Simulation summary

r2SCAN+rVV10 run on a-Al–Ca–O–N (37 at.% Al, 9.3 at.% Ca, 31.7 at.% O and 22 at.% N) (remark: a learned potential made the glass) finished: electronic dielectric constant = 3.49, static permittivity εs = 11.0
r²SCAN run on a-TiO₂, substitutional In impurity at the Ti site, mean over sites, Fermi level at the valence band's top, against tetragonal In and ω-Ti (remark: the same calculation in HSE06 failed its lab check; a learned potential made the glass) finished: defect formation enthalpy in charge state 0 = 6.65 eV, defect formation enthalpy in charge state -1 = 7.15 eV, defect formation enthalpy in charge state -2 = 10.19 eV, defect formation enthalpy in charge state -3 = 13.11 eV